{"compound": "W2MoO9", "space_group": "Cmmm", "method": "WC", "remark": "doubtful: it includes the strain energy of another functional's geometry", "formation energy [eV/atom]": -2.1}
{"compound": "Ga3AlAs4", "space_group": "Pmm2", "method": "LDA", "formation energy [eV/atom]": -0.4}
{"compound": "Be2RuPt", "space_group": "P4/mmm", "method": "PBE", "formation energy [eV/atom]": -0.5}
{"compound": "TaNb2N3", "space_group": "P-6m2", "method": "PBE", "formation energy [eV/atom]": -1.4}